DFT results

1. KLi2Bi3S6 (space group C2/m): r²SCAN electron DOS effective mass 0.45 m0, effective density of states at the conduction band edge at 300 K 7.6e+18 cm^-3, energy distance from the lowest conduction band to the next 0.72 eV, m_h* 1.3 m0, hole DOS mass m_dh 3.3 m0, effective DOS N_v (T = 300 K) 1.5e+20 cm^-3
2. KTlCa2F8 (space group Pmmm): r²SCAN electron occupation of the 3p subshell per potassium atom 6.0, mean energy of the filled potassium 3p states measured from the valence band edge -8.98 eV, electron occupation of the 6s subshell per thallium atom 0.7, mean energy of the filled thallium 6s states measured from the valence band edge -5.35 eV, electron occupation of the 6p subshell per thallium atom 0.5, mean energy of the filled thallium 6p states measured from the valence band edge -3.38 eV
3. VSnAgO5 (space group C2/c, #15): r²SCAN electron effective mass m* 1.30 m0
4. IrAlCaO6 (space group P-31c, #163): r²SCAN mean atomic volume 12.1 Å³/atom
5. Li2Na2B2O5 (space group Cmcm, #63): HSE06 computed energy band gap 6.26 eV
6. LiIr3 (space group Imm2): r²SCAN bulk modulus 267 GPa
7. C13H10N4S (space group C2/c, #15): r2SCAN+rVV10 pressure coefficient of the band gap dE_g/dP -45.4 meV/GPa, computed bandgap volume deformation potential α_V 0.50 eV, computed slope of the minimum direct gap vs. ln(V/V_0) 0.40 eV, inverse volume compressibility 11.0 GPa
8. iron dinitride (space group Pnnm, #58): r²SCAN average volume of iron atoms by Bader partitioning 7.4 Å³, average volume of nitrogen atoms by Bader partitioning 8.3 Å³
9. MnV2Se4S2 (space group R3m): r2SCAN+rVV10 manganese electric field gradient (V_zz) 0.90 ×10²¹ V/m², η of the EFG at Mn 0.00, absolute value of eQV_zz/h at the manganese nucleus 7.15 MHz, position of the highest-frequency peak in the manganese NQR spectrum 2.14 MHz
10. Ga3Pt4PdSr2 (space group P-4m2, #115): r²SCAN L* 78, CIE 1976 a* coordinate 4, b* coordinate in CIELAB colour space 3, chroma C* 5
11. Th3P4-type hafnium(IV) nitride: r²SCAN electron occupation of the 5d subshell per hafnium atom 2.0, mean energy of the filled hafnium 5d states measured from the valence band edge -3.78 eV, electron occupation of the 2p subshell per nitrogen atom 4.2, mean energy of the filled nitrogen 2p states measured from the valence band edge -3.23 eV
12. MnZnSeS (space group R3m, #160): r²SCAN rigidity modulus 23.2 GPa, Young modulus 61.9 GPa, Poisson's ratio ν 0.34, theoretical density 4.33 g/cc, inverse volume compressibility 63.1 GPa, universal anisotropy index (5G_V/G_R + K_V/K_R − 6) 0.87